| crystal | symmetry | case | theory | remark | result |
|---|---|---|---|---|---|
| Tl2CO3 | C2/m | (010)-plane biaxial strain: +4.5%, cell clamped out of plane | DFT-r2SCAN | doubtful | hole effective mass (harmonic mean over directions) 3.800 m₀ |
| Si2GeO6 | C2 | +2.4% biaxial strain in the (001) plane, other dimensions held | DFT-r2SCAN | doubtful | hole effective mass (harmonic mean over directions) 3.251 m₀ |
| Mn-Fe-Ni compound MnFe2Ni9 | P-3m1 | (0001) in-plane biaxial strain of +3% | DFT-PBEsol | - | DOS near EF (about ±0.4 eV) 0.856 states/eV per atom; spin polarisation in the vicinity of the Fermi level -39.53 %; maximum local spin moment 3.279 μB; E(ε) − E(0) 24.76 meV per atom; direction-averaged in-plane stress σip (positive for tension) 11.49 GPa |
| W3MoSe8 | Pmm2 | +1.5% biaxial strain in the (010) plane, other dimensions held | PBE+D3(BJ) | - | mean nearest-neighbour distance 2.541 angstrom; minimum first-shell distance around Se 2.536 angstrom; longest Se bond length in the first coordination shell 2.544 angstrom |